First-principles data

[SevenNet-l3i5 (machine-learned potential)] HfO6SnZn2 (R3), uniaxial [0001] strain of -1%: E_strain = 0.613 meV per atom, σ (uniaxial, tension positive) = -1.651 GPa
[vdW-DF] Ag2NbO6V (Fm-3m) (remark: doubtful: it includes the strain energy of another functional's geometry): formation enthalpy = -1.87 eV/atom
[GGA-PBE] Pb5SSeTe3 (I4mm): formation enthalpy = -0.44 eV/atom
[PET-OMAD-S+D3(BJ) (machine-learned potential)] Hg3MgSe8Ti2 (C2) (remark: without LO-TO splitting): highest optical phonon frequency at Γ = 359 cm⁻¹